IrNb [Pmma, No. 51]
functional: r2SCAN+D3(BJ)-ATM+SOC
remark: doubtful: the average over energy may be far from the value at the Fermi level itself, and can even change the other way
density of states within about 0.4 eV of the Fermi level: 0.848 states/eV per atom

Cd3Zn2SSe4 [R3m]
functional: hybrid DFT (HSE06)
calculated smallest direct gap: 1.638 eV

AlPd₅Hf [P4/mmm, No. 123], Cd-for-Pd substitution (12-fold site), 1 in every 20 substituted
functional: HISS
density of states within about 0.4 eV of the Fermi level: 0.114 states/eV per atom

ordered Cd₀.₃₇₅Zn₀.₆₂₅O [Pm, No. 6]
functional: DFT (r2SCAN)
volume: 13.5 Å³/atom

Al₂Cu₄Ru [I4mm, No. 107]
functional: r2SCAN+SOC
density of states within about 0.4 eV of the Fermi level: 0.644 states/eV per atom

Co₈Ta [I4/mmm, No. 139], neutral Co vacancy defect (next to 10 Co and 2 Ta), 27-atom supercell, Ta-rich conditions
functional: PET-OMat-S (machine-learned potential)
formation energy: 1.57 eV

ordered Cd₀.₂₅Hg₀.₇₅S₀.₅Te₀.₂₅Se₀.₂₅ [Amm2, No. 38]
functional: hybrid DFT (HSE06)
calculated band gap: 0.18 eV

MoNb₂TaS₈ [Cm, No. 8], neutral Ta on the Nb site (site 1 of 2), simulation box of 24 atoms
functional: vdW-DF2
density of states within about 0.4 eV of the Fermi level: 0.591 states/eV per atom